DFT results

With PBEsol, we obtain for InAlO3 (R3c) (-3% biaxial strain in the (10-10) plane) a total (electronic + ionic) dielectric constant of 14.